Computed values

Formula & Space group & System & Theory & Remark & Result \\
\hline
ZnCu2SiTe2Se2 & Fmm2 & n-type conduction & HSE06 + SOC & - & thermoelectric power (TEP) at 900 K with doping of 1e+18 per cubic centimetre -473 uV/K; thermoelectric power (TEP) at 900 K with doping of 1e+19 per cubic centimetre -303 uV/K; thermoelectric power (TEP) at 900 K with doping of 1e+20 per cubic centimetre -142 uV/K \\
Al2YN3 & Cmc21 & evaluated at temperature T = 600 K & r²SCAN & - & 50% quantile of the κL-weighted phonon frequency distribution for a 100 nm grain size 111 cm⁻¹; 90% quantile of the κL-weighted phonon frequency distribution for a 100 nm grain size 477 cm⁻¹ \\
Ba3Zr2VO9 & C2/m & at 600 K & r²SCAN+U & - & κ_lat 2.8 W/m-K; lattice thermal conductivity without isotope scattering 2.8 W/m-K; lattice contribution to the thermal conductivity with 100 nm grains 2.5 W/m-K; lattice thermal diffusivity αL 1.0 mm²/s; CV 2.81 MJ/(m³ K); anharmonic phonon line width in % of frequency (heat-capacity-weighted average) 6.0 \\
AuBaF4 & I4/mcm & - & HSE06 & - & high-frequency dielectric constant ε∞ 2.52; refraction index 1.59; optical birefringence 0.050; reflectivity below the band gap 0.051; high-frequency polarizability α∞ 8.71 Å³ per formula unit \\
pyrochlore bismuth tin oxide & Fd-3m & free holes & r²SCAN + SOC & The holes are so heavy that they may hop rather than move in bands, which the calculation assumes & thermoelectric power (TEP) at 600 K with doping of 1e+18 per cubic centimetre 838 uV/K; thermoelectric power (TEP) at 600 K with doping of 1e+19 per cubic centimetre 640 uV/K; thermoelectric power (TEP) at 600 K with doping of 1e+20 per cubic centimetre 441 uV/K; thermoelectric power (TEP) at 600 K with doping of 1e+21 per cubic centimetre 239 uV/K \\
C14H12Co3N2O12 & P-1 & - & r²SCAN+rVV10 & - & √⟨u_a²⟩ of O at 298 K 0.120 Å; rms displacement of O along the b axis at 298 K 0.113 Å; u_rms,∥c(O, 298 K) 0.111 Å \\
TaInSr2O6 & I4/m & n-type conduction & r²SCAN + SOC & - & thermoelectric power (TEP) at 900 K with doping of 1e+18 per cubic centimetre -729 uV/K; thermoelectric power (TEP) at 900 K with doping of 1e+19 per cubic centimetre -531 uV/K; thermoelectric power (TEP) at 900 K with doping of 1e+20 per cubic centimetre -337 uV/K; thermoelectric power (TEP) at 900 K with doping of 1e+21 per cubic centimetre -167 uV/K \\
ZnCu2GeTe2S2 & C2 & - & HSE06 + SOC & - & 600 K conductivity-to-relaxation-time ratio (undoped) 0.00058 ×10¹⁸ per Ω m s; 900 K conductivity-to-relaxation-time ratio (undoped) 0.024 ×10¹⁸ per Ω m s \\
Nd2BaO4 & Pnma & - & r²SCAN & - & high-frequency dielectric constant ε∞ 4.21; vibrational part of the static dielectric constant 18.9; refraction index 2.05; optical birefringence 0.045; reflectivity below the band gap 0.119; high-frequency polarizability α∞ 14.9 Å³ per formula unit \\
AuPdF6 & P-1 & - & r²SCAN+rVV10 & - & E_f -1.28 eV atom⁻¹ \\
Mg2TeS & R3m & n-type conduction & r²SCAN + SOC & - & thermoelectric power (TEP) at 900 K with doping of 1e+18 per cubic centimetre -472 uV/K; thermoelectric power (TEP) at 900 K with doping of 1e+19 per cubic centimetre -278 uV/K; thermoelectric power (TEP) at 900 K with doping of 1e+20 per cubic centimetre -120 uV/K \\
barium zinc orthosilicate & P63 & n-type conduction & HSE06 + SOC & - & thermoelectric power (TEP) at 600 K with doping of 1e+18 per cubic centimetre -485 uV/K; thermoelectric power (TEP) at 600 K with doping of 1e+19 per cubic centimetre -291 uV/K; thermoelectric power (TEP) at 600 K with doping of 1e+20 per cubic centimetre -124 uV/K \\
AgSbF6 & R-3 & - & r²SCAN & without LO-TO splitting & highest phonon wavenumber at q = 0 (without LO–TO splitting) 631 cm⁻¹ \\
Sr4GaTaO8 & Cmmm & holes & HSE06 + SOC & - & thermoelectric power (TEP) at 300 K with doping of 1e+18 per cubic centimetre 642 uV/K; thermoelectric power (TEP) at 300 K with doping of 1e+19 per cubic centimetre 444 uV/K; thermoelectric power (TEP) at 300 K with doping of 1e+20 per cubic centimetre 252 uV/K; thermoelectric power (TEP) at 300 K with doping of 1e+21 per cubic centimetre 95 uV/K \\
RuFeHfGe & F-43m & evaluated at temperature T = 300 K & r²SCAN & - & third-order force as a percentage of the second-order force for classical thermal displacements 10; percent 4-phonon contribution to τ⁻¹ of heat-carrying phonons 5; percentage contribution of tunneling to thermal conductivity 1 \\
Ag5(AsO4)F2 & Amm2 & - & HSE06 + SOC & - & intrinsic Seebeck coefficient at 600 K -637 uV/K; intrinsic Seebeck coefficient at 900 K -432 uV/K \\